Zr3C2H (P-3m1) was studied in DFT-r2SCAN, where its energy of formation equals -0.84 eV/atom.
Within DFT-PBEsol, Al4SiO8 (C2/m, no. 12) is found to have a net moment of 0.00 μB/atom.
Within RPBE, the (001) surface of LuCu2Si2 (I4/mmm) (slab: large) is found to have an adsorption energy of H by RPBE of -0.229 eV.
Within DFT-r2SCAN, CaCuIn5 (P4/mmm) is found to have a computed band gap of 0.00 eV.
ZnBe3Se4 (P-43m, no. 215) was studied in DFT-HSE06, where its energy of formation equals -0.89 eV/atom.
The (001) face of Sm2CoGa8 (P4/mmm, no. 123) was studied in DFT-r2SCAN, where its adsorption energy of whole CH4 in r2SCAN equals -0.15 eV.
Within DFT-r2SCAN, interstitial He in YNi9Si3 (C2/m) is found to have a binding energy of one added He atom of -3.15 eV, a volume that one added He atom takes up of 8.2 Å³ and a change of the cell's net moment with one He atom added of 0.00 μB.
Within DFT-PBEsol, Cu8Sn (I4/mmm, no. 139) is found to have a volume of 12.4 Å³/atom.
Within DFT-HSE06, MgHgSi2P4 (I-4, no. 82) is found to have a volume of 20.9 Å³/atom.
Bi5CuS8 (C2, no. 5) was studied in DFT-HSE06, where its computed band gap equals 0.78 eV.
Within DFT-r2SCAN, AgSc8In7F48 (R-3) (remark: the magnetic order is undecided) is found to have a largest atomic moment of 1.02 μB, a magnetisation of 0.02 T and a lead of parallel spins over the best other order of 0.0 meV per magnetic atom.
Hg7Cd8MoSe8S8 (P1, no. 1) was studied in r²SCAN+rVV10, where its computed band gap equals 0.00 eV.
Zr5Ge4 (Pnma) was studied in DFT-r2SCAN, where its energy of formation equals -0.92 eV/atom.
ZrTiGe (I4/mmm) was studied in DFT-r2SCAN, where its largest atomic moment equals 0.76 μB, its magnetisation equals 0.00 T, its size of the spin polarisation at Fermi level equals 0.00 % and its lead of parallel spins over the best other order equals -9.7 meV per magnetic atom.
Cd4Se3S (Pmn21) was studied in DFT-HSE06, where its computed band gap equals 1.68 eV.
Within r²SCANh, La12Ag3InGe4S28 (P3, no. 143) is found to have a volume of 23.5 Å³/atom.